First-principles data

r2SCAN+DMFT at 600 K with a fixed double counting, paramagnetic gives LaMn2Si2 [I4/mmm, No. 139] (double counting: fixed, kelvin: 600) an Eg (DMFT, paramagnetic) of 0.0 eV, a largest long-time local moment (z component, paramagnetic DMFT) of 2.66 Bohr magnetons and a highest DMFT-calculated instantaneous local moment along the quantization axis of 3.08 Bohr magnetons.
r²SCAN gives Na2RhSnO6 [P21/c] a calculated electronic band gap of 0.26 eV.
r²SCAN predicts that Mn2Ni3Ga [P63/mmc, No. 194] has a formation energy of -0.29 eV atom⁻¹.
r2SCAN+rVV10 predicts that In2GeSe5 [P21/c, No. 14] has a cell volume per atom of 33.6 Å3/atom.
r²SCAN predicts that ZrTi2N4 [P4122, No. 91] has a cell volume per atom of 11.8 Å3/atom.
r2SCAN+U+rVV10 predicts that V2OCl4 [C2/m, No. 12] has a mass per unit volume of 3.07 g/cm^3, an E_hull (compound itself excluded from the hull) of 60 meV per atom and a density of states at the Fermi level of 0.29 per eV per atom.
r2SCAN+rVV10 predicts that Ga2GeSb [R3m, No. 160] (NM calculation) has a cell volume per atom of 25.2 Å3/atom.
HSE gives K8MnGa7O16(OH)4 [P1] a calculated minimum vertical gap between the valence and conduction bands of 1.88 eV and a calculated E_gap with SO coupling of 1.82 eV.
r2SCAN+rVV10 gives the (0001) face of HgTe [P-3m1, No. 164] an E_surf of 0.14 J m-2.
r2SCAN+U predicts that Cu3Re2O10 [R-3m, No. 166] has a cell volume per atom of 15.7 Å3/atom.
r²SCAN predicts that Ta2Re2OsIn [P-3m1] has a bulk modulus K of 269 GPa.
r²SCAN gives LiSbSe2 [Cm, No. 8] a formation energy of -0.71 eV atom⁻¹.
the learned potential PET-MAD, at its own relaxed structure and not DFT's gives Zn3Au2F12 [P-1, No. 2] a V0 (MLIP-relaxed structure) of 13.40 Å3/atom, a MLIP formation energy (MLIP-relaxed structures) of -1.880 eV atom⁻¹ and a machine-learned force field energy above the hull of competing phases at MLFF-optimised geometries of 64 meV per atom.
r²SCAN predicts that Cu7Sn [Pmmn] (no spin) has a cell volume per atom of 13.1 Å3/atom.
r2SCAN+rVV10 predicts that Na2InBi [Fm-3m] has a bulk modulus K of 28 GPa.
spin-polarised G₀W₀@HSE06 predicts that Sc2MoN3 [C222, No. 21] (start: HSE06) has a HSE06+G0W0 offset of the lowest empty d level above the conduction band minimum of 0.00 eV.
r2SCAN+rVV10 gives the (111) face of CsMoO3F [P4bm, No. 100] an E_surf of 0.52 J m-2.
r²SCAN gives NbV2O3 [P4/mmm, No. 123] a bulk modulus K of 226 GPa.
r²SCAN gives TaFe7C [Cmmm, No. 65] a G of 81 GPa and a Young's modulus E of 210 GPa.
HSEsol predicts that Na4Li7Cu3SiTe9 [C2221, No. 20] has a magnetization M of 0.00 Bohr magnetons per atom.
r²SCAN gives Ag3GaI6 [C2, No. 5] a bulk modulus K of 11 GPa.
r2SCAN+U predicts that Li5Fe3(PO4)4 [P21/c, No. 14] (element: Li) has an average binding energy per Li atom of 4.61 eV, an average voltage for full Li extraction of 4.61 V, a volume expansion on Li insertion, relative to the empty host of -5.1 %, an E_hull of the fully Li-depleted phase (that phase excluded from the hull) of 172 meV per atom and a theoretical specific energy as a cathode material for lithium batteries of 1061 Wh/kg.
DD-RSH-CAM gives KClO3 [I-42m] a calculated DD-RSH-CAM Eg(min. direct) − Eg(fundamental) of 0.02 eV.
r²SCAN gives Sr2AlIrS5 [Pnma] a formation energy of -1.59 eV atom⁻¹.